First-principles data

We ran r2SCAN+rVV10+SOC on Mg4Pd6SnPb (C2/m) and found that its near-Fermi-level density of states (DOS, window half-width ≈ 0.4 eV) is 0.350 states/eV per atom.
When the Ge_C defect (next to 3 Nb and 3 V) in V2NbTa2C5 (R-3m) (1 out of 20) is calculated with rev-vdW-DF2 (remark: doubtful: the cells may differ in a second way, such as a distortion that only some of them made, so their differences needn't come from the stated change), the near-Fermi-level density of states (DOS, window half-width ≈ 0.4 eV) is 0.370 states/eV per atom.